At the r2SCAN meta-GGA level, Cu at an interstitial site in scrutinyite (plumbic oxide) shows a binding energy of one added Cu atom of 1.06 eV, a volume that one added Cu atom takes up of 22.8 Å³ and a change of the cell's net moment with one Cu atom added of 0.99 μB.

At the r2SCAN meta-GGA level, interstitial Cu in Ti3N2 (space group R-3c) (remark: with the framework broken) shows a binding energy of one added Cu atom of -3.23 eV.

At the r²SCAN+U level, interstitial Cu in CeMn2Ge4O12 (space group P4/nbm) (remark: may include the filling of a band) shows a binding energy of one added Cu atom of -0.79 eV.

At the r²SCAN+rVV10 level, Cu at an interstitial site in BTa$_4$Te$_8$ (space group No. 55) shows a binding energy of one added Cu atom of -0.18 eV, a volume that one added Cu atom takes up of 9.6 Å³ and a change of the cell's net moment with one Cu atom added of 0.00 μB.

According to r²SCAN+rVV10, Cu at an interstitial site in Mg$_2$SeTe (space group No. 160) (remark: may include the filling of a band) has a binding energy of one added Cu atom of -2.25 eV.

At the r²SCAN+rVV10 level, Cu at an interstitial site in CdTe$_2$Zn (space group No. 115) shows a binding energy of one added Cu atom of -2.35 eV, a volume that one added Cu atom takes up of 17.9 Å³ and a change of the cell's net moment with one Cu atom added of 0.00 μB.

According to r2SCAN meta-GGA, Cu at an interstitial site in CoFe$_2$Sn$_3$ (space group No. 65) has a binding energy of one added Cu atom of -0.74 eV, a volume that one added Cu atom takes up of 1.0 Å³ and a change of the cell's net moment with one Cu atom added of -0.15 μB.

According to r²SCAN+rVV10, interstitial Cu in Mg3ZnTe4 (space group P-43m) (remark: may include the filling of a band) has a binding energy of one added Cu atom of -2.08 eV.

At the r2SCAN meta-GGA level, Cu at an interstitial site in GeSi$_3$Ti$_2$ (space group No. 20) shows a binding energy of one added Cu atom of -1.57 eV, a volume that one added Cu atom takes up of 18.5 Å³ and a change of the cell's net moment with one Cu atom added of 0.00 μB.

According to r2SCAN meta-GGA, Cu at an interstitial site in C$_2$HfMo (space group No. 160) has a binding energy of one added Cu atom of -3.98 eV, a volume that one added Cu atom takes up of 11.7 Å³ and a change of the cell's net moment with one Cu atom added of 0.00 μB.

At the r2SCAN meta-GGA level, interstitial Cu in Cu3Si (space group P63/mmc) shows a binding energy of one added Cu atom of -2.55 eV, a volume that one added Cu atom takes up of 21.6 Å³ and a change of the cell's net moment with one Cu atom added of 0.00 μB.

According to r2SCAN meta-GGA, interstitial Cu in HfZrO4 (space group P21/c) (remark: may include the filling of a band) has a binding energy of one added Cu atom of -4.10 eV.

According to r2SCAN meta-GGA, Cu at an interstitial site in C$_4$NbTi$_5$ (space group No. 12) has a binding energy of one added Cu atom of -2.21 eV, a volume that one added Cu atom takes up of 13.1 Å³ and a change of the cell's net moment with one Cu atom added of -2.44 μB.

According to r2SCAN meta-GGA, Cu at an interstitial site in Al$_3$CZr$_5$ (space group No. 193) has a binding energy of one added Cu atom of -1.02 eV, a volume that one added Cu atom takes up of 13.2 Å³ and a change of the cell's net moment with one Cu atom added of 0.00 μB.

According to r2SCAN meta-GGA, Cu at an interstitial site in Hf$_2$N$_4$Ti$_3$ (space group No. 164) has a binding energy of one added Cu atom of -2.35 eV, a volume that one added Cu atom takes up of 13.0 Å³ and a change of the cell's net moment with one Cu atom added of 0.00 μB.

At the r2SCAN meta-GGA level, Cu at an interstitial site in aluminum orthotantalate (AlTaO$_4$) (space group No. 12) (remark: in a cell of 24 atoms) shows a binding energy of one added Cu atom of -3.23 eV and a volume that one added Cu atom takes up of 1.2 Å³.

At the r2SCAN meta-GGA level, Cu at an interstitial site in Cr$_5$N$_6$ (space group No. 193) (remark: may include the filling of a band) shows a binding energy of one added Cu atom of -1.38 eV.

According to r²SCAN+U, Cu at an interstitial site in BaDyFe$_4$O$_7$ (space group No. 1) (remark: with the framework broken) has a binding energy of one added Cu atom of -2.09 eV.

According to r2SCAN meta-GGA, Cu at an interstitial site in N$_3$OTi$_8$ (space group No. 12) (remark: with the framework broken) has a binding energy of one added Cu atom of -2.12 eV.

According to r2SCAN meta-GGA, Cu at an interstitial site in monteponite (cadmium monoxide) has a binding energy of one added Cu atom of -2.66 eV, a volume that one added Cu atom takes up of 21.4 Å³ and a change of the cell's net moment with one Cu atom added of 0.00 μB.

At the r²SCAN+rVV10 level, Cu at an interstitial site in NaPrSe$_2$ (space group No. 166) (remark: in a cell of 12 atoms, may include the filling of a band) shows a binding energy of one added Cu atom of -1.73 eV.

At the r2SCAN meta-GGA level, interstitial Cu in Zr7O8N4 (space group P1) (remark: may include the filling of a band) shows a binding energy of one added Cu atom of -3.78 eV.

At the r2SCAN meta-GGA level, interstitial Cu in Hf3N (space group R-3c) shows a binding energy of one added Cu atom of -1.76 eV, a volume that one added Cu atom takes up of 15.9 Å³ and a change of the cell's net moment with one Cu atom added of 0.00 μB.

At the r2SCAN meta-GGA level, Cu at an interstitial site in CoFe$_5$ (space group No. 65) (remark: with the framework broken) shows a binding energy of one added Cu atom of -4.79 eV.